compound & symmetry & system & method & result \\
\hline
TiNb3Co4Ni2Al2 & Cm & - & DFT (r2SCAN) & electronic density of states near the Fermi level (within about 0.4 eV) 0.838 states/eV per atom; maximum zone-centre vibrational frequency of the computational cell 410.0 1/cm \\
Y$_{6}$Pd$_{2}$LiAg$_{3}$ & #107 & - & r2SCAN+SOC & electronic density of states near the Fermi level (within about 0.4 eV) 0.686 states/eV per atom \\
Y3Ru2Au & P4/mmm & - & DFT (LDA) & electronic density of states near the Fermi level (within about 0.4 eV) 0.538 states/eV per atom \\
SrNiSi$_{3}$ & #42 & - & DFT (r2SCAN) & electronic density of states near the Fermi level (within about 0.4 eV) 0.296 states/eV per atom; maximum zone-centre vibrational frequency of the computational cell 356.2 1/cm \\
ordered Ba$_{0.5}$Sr$_{0.5}$MgSi$_{0.5}$Ge$_{0.5}$ & #44 & - & SCAN & electronic density of states near the Fermi level (within about 0.4 eV) 0.099 states/eV per atom \\
ZrVC & #122 & - & mBEEF & electronic density of states near the Fermi level (within about 0.4 eV) 0.614 states/eV per atom \\
ordered AuIn$_{0.5}$Ga$_{0.5}$O$_{2}$ & #187 & - & MS0 & electronic density of states near the Fermi level (within about 0.4 eV) 0.163 states/eV per atom \\
BaInZnGa2 & F222 & - & DFT (r2SCAN) & electronic density of states near the Fermi level (within about 0.4 eV) 0.312 states/eV per atom; maximum zone-centre vibrational frequency of the computational cell 197.7 1/cm \\
In3Al3As3N2Sb & Cm & - & DFT-PBEsol & electronic density of states near the Fermi level (within about 0.4 eV) 0.092 states/eV per atom \\
ordered TiTaSi$_{0.25}$Ge$_{0.75}$ & #38 & biaxial ε$_{∥}$ = +1.2%, (100) plane & optB88-vdW & electronic density of states near the Fermi level (within about 0.4 eV) 0.639 states/eV per atom \\
Ba$_{3}$GeSn$_{2}$O$_{9}$ & #164 & in the Ba$_{3}$PbSn$_{2}$O$_{9}$ lattice & optB86b-vdW & electronic density of states near the Fermi level (within about 0.4 eV) 0.321 states/eV per atom \\
Ba$_{2}$Cu & #12 & - & hybrid DFT (HSE06) & electronic density of states near the Fermi level (within about 0.4 eV) 0.870 states/eV per atom \\
LaHfGe & #69 & - & DFT-PBEsol & electronic density of states near the Fermi level (within about 0.4 eV) 1.182 states/eV per atom; maximum zone-centre vibrational frequency of the computational cell 189.8 1/cm \\
Na$_{3}$Eu$_{2}$BiS$_{6}$ & #12 & - & DFT-PBEsol & electronic density of states near the Fermi level (within about 0.4 eV) 0.987 states/eV per atom; degree of spin polarisation around E$_{F}$ 92.24 %; Voigt–Reuss–Hill shear modulus 24.41 GPa; E$_{Hill}$ 61.42 GPa; maximum spin magnetic moment on a single atom 6.351 μ_B; mixing energy relative to NaEuS$_{2}$ and NaBiS$_{2}$ in the R$\bar{3}$m structure 1.991 meV/atom \\
hexagonal ZrO & - & - & AM05 & electronic density of states near the Fermi level (within about 0.4 eV) 0.106 states/eV per atom \\
Sr$_{2}$PdPtP$_{2}$ & #7 & - & DFT (r2SCAN) & electronic density of states near the Fermi level (within about 0.4 eV) 0.414 states/eV per atom \\